Simulation summary

We ran r2SCAN on HSE06 geometries on Pd on Al's site in α-Al2O3 (space group R-3c) (charge 0, spin 1/2, about C1 symmetry, nucleus: O with 3 Al at 1.83 to 1.97 Å and 1 Pd at 1.98 Å, 1.98 Å from the atom with the most spin) (remark: in a test radical the isotropic part was over 25% off the all-electron value) and found that its Fermi contact hyperfine coupling a_iso of ¹⁷O is -14.4 MHz and its anisotropic part b of the ¹⁷O hyperfine interaction (A∥ = a_iso + 2b) is -3.19 MHz.
When hafnium-site rhodium in monoclinic hafnium(IV) oxide (charge 0, spin 1/2, about C1 symmetry, nucleus: O with 1 Rh at 1.91 Å and 2 Hf at 2.09 to 2.16 Å, 1.91 Å from the atom with the most spin) is calculated with r2SCAN on HSE06 geometries (remark: in a test radical the isotropic part was over 25% off the all-electron value), the Fermi contact hyperfine coupling a_iso of ¹⁷O is -13.4 MHz and the anisotropic part b of the ¹⁷O hyperfine interaction (A∥ = a_iso + 2b) is -19.1 MHz.
When a complex of hafnium-site lanthanum and an oxygen-site vacancy in ordered Hf0.5Zr0.5O2 (space group Pc) (polar orthorhombic phase, Hf and Zr in alternate (001) planes, charge 0, spin 1/2, on the O site with 2 Hf and 1 Zr at a mean 2.11 Å, about C1 symmetry, nucleus: O with 2 Hf at 2.12 to 2.24 Å and 2 Zr at 2.15 to 2.20 Å, 2.2 Å from the atom with the most spin) is calculated with r2SCAN on HSE06 geometries (remark: in a test radical the isotropic part was over 25% off the all-electron value), the Fermi contact hyperfine coupling a_iso of ¹⁷O is -11.2 MHz and the anisotropic part b of the ¹⁷O hyperfine interaction (A∥ = a_iso + 2b) is -1.53 MHz.
When zirconium-site manganese in monoclinic zirconium(IV) oxide (space group P21/c) (charge 0, spin 3/2, about C1 symmetry, nucleus: O with 1 Mn at 1.93 Å and 2 Zr at 2.18 to 2.21 Å, 1.93 Å from the atom with the most spin) is calculated with DD-PBE0 on HSE06 geometries, the Fermi contact hyperfine coupling a_iso of ¹⁷O is 1.56 MHz, the anisotropic part b of the ¹⁷O hyperfine interaction (A∥ = a_iso + 2b) is 4.81 MHz, the electric quadrupole interaction constant eQV_zz/h of O-17 is -5.75 MHz and the net spin within the atom's Voronoi cell is -0.009 electrons.
We ran r2SCAN on HSE06 geometries on Ca on Y's site next to Ge on Y's site in cubic Y2O3 (space group Ia-3) (charge +2, spin 1, on the Y site with 6 O at a mean 2.28 Å and the Y site with 6 O at a mean 2.28 Å, about C1 symmetry, nucleus: O with 3 Y at 2.25 to 2.35 Å, 4.65 Å from the atom with the most spin) (remark: in a test radical the isotropic part was over 25% off the all-electron value) and found that its Fermi contact hyperfine coupling a_iso of ¹⁷O is -42.9 MHz and its anisotropic part b of the ¹⁷O hyperfine interaction (A∥ = a_iso + 2b) is -55.6 MHz.
We ran DD-PBE0 on HSE06 geometries on Si on In's site next to Zn on In's site in bixbyite In2O3 (space group Ia-3) (charge +1, spin 1/2, on the In site with 6 O at a mean 2.19 Å and the In site with 6 O at a mean 2.19 Å, about C1 symmetry, nucleus: O with 3 In at 2.12 to 2.20 Å and 1 O at 2.23 Å, with the most spin) (remark: a lower, rearranged state exists) and found that its Fermi contact hyperfine coupling a_iso of ¹⁷O is -67.1 MHz, its anisotropic part b of the ¹⁷O hyperfine interaction (A∥ = a_iso + 2b) is -89.8 MHz, its electric quadrupole interaction constant eQV_zz/h of O-17 is -7.53 MHz and its net spin within the atom's Voronoi cell is 0.565 electrons.
We ran PBEsol on HSE06 geometries on a complex of silicon-site zirconium and interstitial sodium in alpha-quartz silicon(IV) oxide (charge 0, spin 1/2, about C1 symmetry, nucleus: O with 1 Si at 1.58 Å and 1 Zr at 1.98 Å, 1.98 Å from the atom with the most spin) (remark: this charge is never the stable one) and found that its Fermi contact hyperfine coupling a_iso of ¹⁷O is 1.40 MHz, its anisotropic part b of the ¹⁷O hyperfine interaction (A∥ = a_iso + 2b) is -2.54 MHz, its electric quadrupole interaction constant eQV_zz/h of O-17 is -2.46 MHz and its net spin within the atom's Voronoi cell is 0.036 electrons.
When Li on Zn's site next to Sn on Ga's site in InGaZnO4 (space group P2/m) (Ga and Zn ordered in rows, charge +1, spin 1/2, about C1 symmetry, nucleus: O with 2 Ga at 1.97 to 1.98 Å and 1 Li at 2.14 Å, with the most spin) is calculated with HSE, the Fermi contact hyperfine coupling a_iso of ¹⁷O is -52.8 MHz, the anisotropic part b of the ¹⁷O hyperfine interaction (A∥ = a_iso + 2b) is -124 MHz, the electric quadrupole interaction constant eQV_zz/h of O-17 is -12.5 MHz, the quadrupole asymmetry parameter is 0.43, the net spin within the atom's Voronoi cell is 0.814 electrons and the s-projected spin magnetization within the atom's PAW sphere is 0.012 electrons.
We ran DD-PBE0 on HSE06 geometries on germanium-site aluminum in quartz-type germanium(IV) oxide (charge 0, spin 1/2, about C1 symmetry, nucleus: O with 1 Ge at 1.82 Å and 1 Al at 1.87 Å, with the most spin) (remark: HSE06, which gave the structure, may spread the hole too far) and found that its Fermi contact hyperfine coupling a_iso of ¹⁷O is -56.4 MHz, its anisotropic part b of the ¹⁷O hyperfine interaction (A∥ = a_iso + 2b) is -131 MHz, its electric quadrupole interaction constant eQV_zz/h of O-17 is -13.8 MHz and its net spin within the atom's Voronoi cell is 0.884 electrons.
When a complex of gallium-site aluminum and gallium-site iron in β-gallium sesquioxide (charge 0, spin 5/2, on the Ga site with 6 O at a mean 2.00 Å and the Ga site with 6 O at a mean 2.00 Å, about C1 symmetry, nucleus: O with 3 Ga at 1.86 to 2.08 Å and 1 Fe at 2.05 Å, 2.05 Å from the atom with the most spin) is calculated with HSE, the Fermi contact hyperfine coupling a_iso of ¹⁷O is -9.97 MHz, the anisotropic part b of the ¹⁷O hyperfine interaction (A∥ = a_iso + 2b) is -2.89 MHz, the electric quadrupole interaction constant eQV_zz/h of O-17 is -2.69 MHz, the quadrupole asymmetry parameter is 0.34, the net spin within the atom's Voronoi cell is 0.087 electrons and the s-projected spin magnetization within the atom's PAW sphere is 0.006 electrons.
We ran PBEsol on HSE06 geometries on N on O's site next to N on O's site in HfSiO4 (space group I41/amd) (charge -1, spin 1/2, about C1 symmetry, nucleus: O with 1 Si at 1.63 Å and 2 Hf at 2.12 to 2.25 Å, 2.81 Å from the atom with the most spin) (remark: this charge is never the stable one) and found that its Fermi contact hyperfine coupling a_iso of ¹⁷O is -2.77 MHz, its anisotropic part b of the ¹⁷O hyperfine interaction (A∥ = a_iso + 2b) is -3.11 MHz and its net spin within the atom's Voronoi cell is 0.018 electrons.
We ran PBEsol on HSE06 geometries on magnesium-site rhenium in cubic magnesium monoxide (space group Fm-3m) (charge +1, spin 1, about D4h symmetry, nucleus: O with 5 Mg at 2.10 to 2.13 Å and 1 Re at 2.13 Å, 2.13 Å from the atom with the most spin, mean of 4 alike) and found that its Fermi contact hyperfine coupling a_iso of ¹⁷O is -0.21 MHz, its anisotropic part b of the ¹⁷O hyperfine interaction (A∥ = a_iso + 2b) is -3.73 MHz, its electric quadrupole interaction constant eQV_zz/h of O-17 is -3.18 MHz and its net spin within the atom's Voronoi cell is 0.052 electrons.